Q: What does r2SCAN give for the (100) surface of Zn2Ag2Ca in No. 139 (film 6.2 angstroms in thickness)?
A: The vacuum work function is 3.64 eV.

Task: estimate the r2SCAN result for P_O (next to 1 Cu) in CuBa2O3 in No. 71 (1 in every 15 substituted).
Answer: density of states N(E) averaged over approximately E_F ± 0.4 eV 0.218 states/eV per atom

Task: estimate the PBEsol result for Th2Fe17H3 in R-3m.
Answer: density of states N(E) averaged over approximately E_F ± 0.4 eV 1.150 states/eV per atom, DOS spin polarization near E_F -6.60 % and highest spin moment of any atom 2.382 Bohr magnetons

Q: What does PBEsol+DMFT give for the (100) surface of CaCo2As2 in P4/nmm (6.1 Å film)?
A: The largest screened d-shell local moment in the paramagnetic phase is 0.456 Bohr magnetons, the instantaneous d-shell moment (maximum over sites) is 1.459 Bohr magnetons and the mass enhancement m*/m is 1.585.

Q: What does r²SCAN+D3(BJ)-ATM give for the (010) surface of InScLa2O6 in No. 14 (film 8.5 angstroms in thickness)?
A: The ionization potential is 5.88 eV.

Q: What does SOGGA give for the (100) surface of SrRbCl3 in No. 62 (film 7.9 angstroms in thickness)?
A: The ionization potential is 6.71 eV.

Task: estimate the PBEsol result for Cl_Te in Zr5Te4 in No. 87 (1 in every 12 substituted).
Answer: density of states N(E) averaged over approximately E_F ± 0.4 eV 0.620 states/eV per atom

Q: What does PBEsol give for the (100) surface of Ni7GaAs2 in I4/mmm (7.2 Å film) (remark: doubtful: the cells may differ in a second way, such as a distortion that only some of them made, so their differences needn't come from the stated change)?
A: The density of states N(E) averaged over approximately E_F ± 0.2 eV is 0.923 states/eV per atom.

Task: estimate the GAM result for a slab model of the (11-20) surface of Ga2Pd2LaBa (thickness ≈ 9 Å).
Answer: density of states N(E) averaged over approximately E_F ± 0.2 eV 0.810 states/eV per atom

Q: What does PET-OMAD-S (machine-learned potential) give for the (100) surface of Cu2Y3 in No. 65 (film 8.9 angstroms in thickness)?
A: The surface energy σ is 1.12 J/m².

Q: What does r²SCAN+rVV10 give for B3PN2 in No. 63?
A: The hole effective mass (harmonic mean over directions) is 0.312 m_e.

Task: estimate the r2SCAN result for V_Zr[0] (site 2 of 3) in TiZr5N6 in No. 12 (36-atom simulation cell).
Answer: average outward breathing displacement of the defect's nearest neighbours 0.081 angstrom and maximum displacement of a host atom from its unrelaxed position 0.143 angstrom

Task: estimate the PBEsol result for V_Bi[0] in a sheet of Bi2CaS4 (28-atom simulation cell) (remark: doubtful).
Answer: calculated widest band gap in the vicinity of the Fermi level 0.812 eV

Q: What does HSE06 give for the (100) surface of Al3Ga2InP6 in No. 5 (film 5.9 angstroms in thickness)?
A: The ionization potential is 6.10 eV.

Q: What does HSE06 give for Cd_Cu in ZnCuNiTi in No. 216 (1 in every 8 substituted)?
A: The density of states N(E) averaged over approximately E_F ± 0.4 eV is 0.555 states/eV per atom.

Task: estimate the WC result for V_K[0] in CuKH2 in No. 122 (32-atom cell, chemical potentials of the pure elements) (remark: doubtful: it includes the strain energy of another functional's geometry).
Answer: formation energy 1.28 eV

Q: What does PBEsol give for the (11-20) surface of OsFrF6 in No. 148 (film 4.0 angstroms in thickness)?
A: The ionization potential is 6.38 eV.

Task: estimate the PET-OMAD-S (machine-learned potential) result for GaBa2Se in No. 63.
Answer: bulk elastic modulus 29 GPa

Task: estimate the r2SCAN result for a neutral Zr-on-Bi antisite in Zr4ZnC2Bi in P-6m2 (32-atom cell, from the pure elements).
Answer: formation energy 1.06 eV

Q: What does r2SCAN give for Pt substituting for Cu in TiCu2Al in Fm-3m (1 in 16) (remark: doubtful)?
A: The energy of substitution is -1.75 eV.

Task: estimate the r²SCAN+D3(BJ)-ATM result for Ge_As in SnRb2As2 in No. 72 (1 in every 12 substituted) (remark: doubtful: it includes the strain energy of another functional's geometry).
Answer: energy of substitution 1.38 eV

Task: estimate the PBEsol result for the (10-10) surface of SnCa3 in No. 194 (film 12.3 angstroms in thickness).
Answer: vacuum work function 3.01 eV

Task: estimate the r²SCAN+rVV10 result for O_i[0] in Au14MnMg in No. 123 (32-atom simulation cell) (remark: doubtful).
Answer: total spin magnetic moment of the cell 9.238 Bohr magnetons

Task: estimate the GFN1-xTB (tight binding) result for W_Si (site 3 of 7) in 21R-carborundum (14.3% W doping).
Answer: calculated highest occupied to lowest unoccupied eigenvalue gap 0.000 eV

Q: What does TPSS give for ordered Hf0.75Zr0.25S0.5Se1.5 in No. 6 (remark: doubtful: it includes the strain energy of another functional's geometry)?
A: The formation energy from the elements is -1.44 eV atom⁻¹.

Task: estimate the SevenNet-0+D3(BJ) (machine-learned potential) result for Y substituting for Hf in cubic Hf3N4 in I-43d (1 in 12).
Answer: energy of substitution 1.42 eV

Q: What does r2SCAN give for a neutral vanadium-on-P antisite in V5B2P in No. 140 (32-atom simulation cell)?
A: The average outward breathing displacement of the defect's nearest neighbours is 0.017 angstrom and the maximum displacement of a host atom from its unrelaxed position is 0.059 angstrom.

Q: What does r²SCAN+rVV10 give for the (010) surface of CoZrSi in No. 62 (film 5.7 angstroms in thickness)?
A: The calculated E_gap is 0.00 eV.

Task: estimate the HSE06 result for V_O[0] (4-fold site) in potassium metaborate in No. 167 (48-atom cell, chemical potentials of the pure elements).
Answer: formation energy 5.63 eV

Q: What does HISS give for the (110) surface of K3BAs2 in No. 15 (film 19.0 angstroms in thickness)?
A: The ionization potential is 3.34 eV.

Task: estimate the r2SCAN result for ordered Hf0.2Zr0.2Ti0.6N in No. 107.
Answer: density of states N(E) averaged over approximately E_F ± 0.4 eV 0.410 states/eV per atom

Q: What does r2SCAN give for the (100) surface of AuNa3O2 in No. 136 (film 4.8 angstroms in thickness)?
A: The calculated minimum direct band gap is 1.809 eV.